{"compound": "OH-terminated α-cristobalite SiO2(101) bearing 4.9 single Si–OH groups per square nanometer", "system": "O atom (in H5O3Si2; bonded to O and Si; accepting an H bond from O) of the adsorbed product of the step O-SiH2(SiH3)* + O3 → O-SiH(SiH3)(OOOH)* (earlier: Si3H8 binds at O-H and loses SiH3 as SiH4), coverage 0.61 per nm²", "method": "PBEsol ΔSCF on r2SCAN+rVV10 geometries", "remark": "not checked against measurements; the product may have lower forms; less sure, as electrons probably drifted into a level that the hole pulls down", "BE(O 1s) − BE(O 1s, O bonded to O in O3 gas) [eV]": -3.31}
{"compound": "bare monoclinic HfO2(001)", "system": "O atom (bonded to O, and to O of the surface) of intact adsorbed O3, coverage 0.95 per nm²", "method": "r2SCAN ΔSCF on r2SCAN+rVV10 geometries", "remark": "not checked against measurements; the surface is metastable, as it has a lower form; at best metastable, as a reacted form is lower; a bond of the surface opens; less sure, as electrons probably drifted into a level that the hole pulls down", "BE(O 1s) − BE(O 1s, O bonded to O in O3 gas) [eV]": -0.99, "final-state contribution to the O 1s core-level shift relative to O bonded to O in gas-phase O3 [eV]": -2.41}
{"compound": "SiO2 layer on the 4H-SiC(11-20) surface", "system": "O atom (bonded to 1 H at 0.98 Å and 1 Si at 1.64 Å with an angle of 112°; bonded to the added H; 1.5 Å into the amorphous SiO2 from the interface) at an O vacancy with added H (charge -1; 0.8 Å into the amorphous SiO2 from the interface) in a stack", "method": "r2SCAN ΔSCF on HSE06 geometries", "remark": "atoms' shifts narrowly missed their lab check; one small model of the interface; its carriers may lie in a trap of the stack's own; the passivant doesn't stay bonded at the defect", "O 1s BE shift (reference: mean peak position inside the amorphous SiO2, defect absent) [eV]": -2.20}